Calculated properties

Ba2SnIn in Cm, -4.5% uniaxial strain along [100] by DFT (PBEsol) (remark: doubtful: it relaxed to a cell whose proportions differ from the given one's by over 8%) → average DOS within approximately ±0.2 eV of the Fermi level 0.744 states/eV per atom, mean Fermi velocity ⟨vF⟩ 3.341 10⁵ m/s, strain energy 9.781 meV/atom, uniaxial stress (tension positive) -1.482 GPa
Cr2Mn3Al in P4/mmm, at 2.5 GPa by r2SCAN meta-GGA → average DOS within approximately ±0.2 eV of the Fermi level 0.506 states/eV per atom